## Rb2GeBr6 (Fm-3m)
DFT-PBE results
volume: 35.0 Å3/atom

## KNi2GeP (Pnma)
hybrid DFT (HSE06) results
calculated energy band gap: 0.00 eV

## HfCo3B2 (P6/mmm)
DFT-PBE results
magnetic moment per atom: 0.00 μB/atom

## Ag5Ni2Sb2O10 (C2/m)
DFT (r2SCAN) results
magnetic moment per atom: 0.00 μB/atom

## Ti6BiSb (P-4m2), no spin
DFT-PBE results
density ρ: 7.03 g/cm³
energy of cohesion: 4.86 eV atom⁻¹
DOS at the Fermi level: 1.91 per eV per atom

## SrRh2Sb2 (P4/nmm)
DFT-PBEsol results
density ρ: 8.26 g/cm³
DOS at the Fermi level: 0.743 per eV per atom

## NiMn2F6 (P-31m)
r2SCAN+U results
volume: 12.1 Å3/atom

## K3BiAs2 (C2)
DFT (r2SCAN) results
magnetic moment per atom: 0.00 μB/atom

## Be2CrF7 (Imma)
r2SCAN+U results
remark: the magnetic order is undecided
magnetic moment per atom: 0.30 μB/atom

## MgP2O6 (C2)
DFT (r2SCAN) results
density ρ: 2.50 g/cm³
energy of cohesion: 5.38 eV atom⁻¹
experiment: MgP2O6 (amorphous): density 2.43 g/cm³ (melt-quenched glass)

## CsNa2Bi (Fm-3m)
r2SCAN+rVV10 results
density ρ: 4.81 g/cm³
decomposition energy ΔEd (compound minus competing phases): 30 meV/atom
energy of cohesion: 1.88 eV atom⁻¹

## MnFeGa (P63/mmc)
DFT (r2SCAN) results
volume: 13.3 Å3/atom

## MnPtReO7 (C2/m)
DFT (r2SCAN) results
highest magnetic moment on any atom: 4.09 μ_B
μ_0M_s: 0.00 T
energy of the lowest non-ferromagnetic order relative to the ferromagnetic state: -10 meV per magnetic atom

## Li2GaAlSe4 (I-4)
HSEsol results
volume: 22.9 Å3/atom

## Ba3Ni2TaO9 (Cm)
r2SCAN+U results
magnetic moment per atom: 0.20 μB/atom

## LaFeNi3Cu (P-6m2)
DFT (r2SCAN) results
volume: 14.7 Å3/atom

## NaSiBO4 (Pc), no spin
DFT (r2SCAN) results
calculated energy band gap: 6.24 eV

## LuF3 (P63/m)
DFT (r2SCAN) results
magnetic moment per atom: 0.00 μB/atom

## Cs3Cu3Se4 (Immm)
DFT (r2SCAN) results
highest magnetic moment on any atom: 0.36 μ_B
μ_0M_s: 0.02 T
abs((N_↑ − N_↓)/(N_↑ + N_↓)) at EF: 1 %
energy of the lowest non-ferromagnetic order relative to the ferromagnetic state: 1 meV per magnetic atom

## NaFeIO6 (C2), double counting: following, kelvin: 600
PBEsol+DMFT at 600 K, paramagnetic results
PM-phase electronic gap within DMFT: 0.7 eV
largest long-time local moment (z component, paramagnetic DMFT): 3.9 μ_B
largest equal-time local moment along one axis in DMFT: 3.99 μ_B

## CoCr2Se4 (Fd-3m)
DFT (r2SCAN) results
density ρ: 5.57 g/cm³
decomposition energy ΔEd (compound minus competing phases): -31 meV/atom
energy of cohesion: 3.83 eV atom⁻¹

## BaFe2S3 (Cmcm)
hybrid DFT (HSE06) results
calculated direct gap Eg^dir: 2.28 eV

## WMoCr2Rh6 (P21/m)
DFT (r2SCAN) results
highest magnetic moment on any atom: 2.69 μ_B
μ_0M_s: 0.00 T
abs((N_↑ − N_↓)/(N_↑ + N_↓)) at EF: 0.0 %
energy of the lowest non-ferromagnetic order relative to the ferromagnetic state: -185 meV per magnetic atom

## La3GeC (P4/mmm)
DFT (r2SCAN) results
highest magnetic moment on any atom: 0.14 μ_B
μ_0M_s: 0.09 T
abs((N_↑ − N_↓)/(N_↑ + N_↓)) at EF: 83 %
energy of the lowest non-ferromagnetic order relative to the ferromagnetic state: 21.3 meV per magnetic atom

## RbAs3F10 (Cm)
DFT (r2SCAN) results
magnetic moment per atom: 0.00 μB/atom

## MgNiPtO4 (Imma)
hybrid DFT (HSE06) results
heat of formation: -1.45 eV atom⁻¹

## NaEuOs4P4 (Cmmm)
DFT (r2SCAN) results
magnetic moment per atom: 0.68 μB/atom

## CsFeO2 (Ima2)
DFT (r2SCAN) results
magnetic moment per atom: 0.00 μB/atom

## Ni2S5 (P21)
DFT-PBE results
magnetic moment per atom: 0.00 μB/atom

## 2H-PbI2
vdW-DF-cx results
magnetic moment per atom: 0.00 μB/atom

## BaSnAs2 (I-42d), no spin
DFT-PBE results
calculated direct gap Eg^dir: 0.31 eV

## CrPS3 (C2/m), double counting: following, kelvin: 600
PBEsol+DMFT at 600 K, paramagnetic results
PM-phase electronic gap within DMFT: 0.6 eV
largest long-time local moment (z component, paramagnetic DMFT): 3.9 μ_B
largest equal-time local moment along one axis in DMFT: 4.01 μ_B